| formula | symmetry | theory | bulk modulus B0 [GPa] |
|---|---|---|---|
| monoclinic Ti3Ta2C4 | #12 | r2SCAN | 235 |
| cubic PdP2 | #205 | r2SCAN | 152 |
| tetragonal Sc4RhAg3 | #123 | r2SCAN | 100 |
| monoclinic La3Ge2Si2 | #12 | r2SCAN | 71 |
| triclinic C18H14N4O2 | #2 | r²SCAN+rVV10 | 13 |
| orthorhombic Sr3Ag3Au2 | #63 | r2SCAN | 38 |
| monoclinic Ag2CdSnSe2S2 | #5 | r²SCAN+rVV10 | 55 |
| monoclinic BaNb3O7N | #8 | r2SCAN | 120 |
| orthorhombic Ca6AuZn5 | #65 | r2SCAN | 40 |
| rhombohedral Sc4Pd2AgGa | #166 | r2SCAN | 104 |
| Ti8Mo2Ir | C2/m | r2SCAN | 152 |
| orthorhombic SrMg7Al5 | #44 | r2SCAN | 50 |